{"formula": "merenskyite (palladium ditelluride)", "case": "+2% [11-20] uniaxial strain", "xc": "r2SCAN", "mean strain normal to the load axis [%]": -0.710}
{"formula": "GeSiO4", "sg": "Cmmm", "xc": "rigid-ion Morse (force field)", "average volume per atom [A^3/atom]": 9}
{"formula": "GaAl3BAs5", "sg": "R3m", "case": "ε_biax = -0.75% in the (0001) plane", "xc": "r2SCAN", "energy difference ΔE with respect to the unstrained lattice [meV/atom]": 1.312, "average in-plane stress (tensile positive) [GPa]": -1.344}
{"formula": "Sn4GeS5", "sg": "I4", "xc": "SevenNet-l3i5 (machine-learned potential)", "remark": "without LO-TO splitting", "highest optical phonon frequency at Γ [cm^-1]": 209}